Simulation summary

paramontroseite VO₂, +1.8% shear strain between [001] and [100]
functional: HSE06
largest local spin magnetic moment μ_spin: 0.890 Bohr magnetons
ΔE vs. the undeformed cell: 0.512 meV atom⁻¹
shear stress σs: 0.833 GPa

Ni₂RhSc (space group P4/mmm)
functional: r2SCAN+rVV10
mean atomic volume: 13.2 Å³ per atom

TiLa₂MgO₆ (space group C2/m)
functional: r2SCAN+D3(BJ)-ATM
calculated smallest direct gap: 3.821 eV

CuAlSnS4 (space group I-4)
functional: BLYP
remark: doubtful: it includes the strain energy of another functional's geometry
heat of formation: -0.64 eV per atom

Zn₂Hg₄SeTe₅ (space group Cm)
functional: PBEsol
heat of formation: -0.23 eV per atom

LiCaZrAu (space group F-43m)
functional: SCAN+rVV10
heat of formation: -0.31 eV per atom

Ru₂ZrSc (space group Fm-3m)
functional: r2SCAN
lattice parameter a: 6.453 Å
calculated density: 8.362 g/cm3
⟨dNN⟩: 2.794 Å

MgTi2Ir3 (space group P4/mmm)
functional: r2SCAN
lowest zone-center optical phonon frequency (negative if imaginary): 72.81 cm-1

GaCl₃ (space group P-1), at 3 GPa
functional: TASK
calculated smallest direct gap: 5.200 eV

AgW₅ (space group Cmmm), -2% biaxial strain in the (001) plane
functional: EAM (force field)
ΔE vs. the undeformed cell: 19.78 meV atom⁻¹
average of the two in-plane principal stresses (tension taken as positive): -10.04 GPa

Mg2PbSiBi4 (space group I-4)
functional: rVV10
remark: doubtful: it includes the strain energy of another functional's geometry
heat of formation: 0.15 eV per atom

Sc2C3N6 (space group R-3c)
functional: SevenNet-l3i5 (machine-learned potential)
mean atomic volume: 13.9 Å³ per atom

BeTe (space group P4₂/mnm)
functional: PET-OMAD-S (machine-learned potential)
elastic Debye temperature θD: 260.9 K

Ta₂CSn (space group R-3m)
functional: r2SCAN
calculated density: 12.93 g/cm3
⟨dNN⟩: 2.395 Å
lattice parameter a: 3.194 Å
cell length c: 21.48 Å
mean bond length between the Ta site and its 3 nearest neighbours: 2.180 Å

TlMgKF₄ (space group I4mm)
functional: mBEEF
calculated smallest direct gap: 4.601 eV

Ga₆N₂Sb₃As (space group P1)
functional: r2SCAN
heat of formation: -0.13 eV per atom

AlGa₄N₄As (space group I-4m2)
functional: r2SCAN-L
density of states within about 0.2 eV of the Fermi energy: 0.080 states/eV per atom

NbTaAl6 (space group C2/m)
functional: HSE06
density of states within about 0.2 eV of the Fermi energy: 0.088 states/eV per atom

Ga3AlNAs3 (space group Cm)
functional: PBEsol
lowest zone-center optical phonon frequency (negative if imaginary): 59.09 cm-1

MoNb₂Ti (space group Fm-3m)
functional: LDA+SOC
calculated Eg: 0.00 eV

IrTeS2 (space group C2/m)
functional: PET-OMAD-S (machine-learned potential)
mean atomic volume: 21.1 Å³ per atom

AlBN₂ (space group R3m)
functional: PET-MAD-S 1.6 (machine-learned potential)
average κL at 300 K: 46.16 W/m·K
lattice thermal conductivity perpendicular to the c axis at 300 K: 50.08 W/m·K
κL,c(300 K): 38.33 W/m·K
average κL at 300 K (isotopically pure): 46.97 W/m·K

CuInSO (space group C2/m)
functional: HSE06
mean atomic volume: 17.6 Å³ per atom

GaCd₂AgO₄ (space group Pmn2₁)
functional: PBEsol
lowest zone-center optical phonon frequency (negative if imaginary): 38.52 cm-1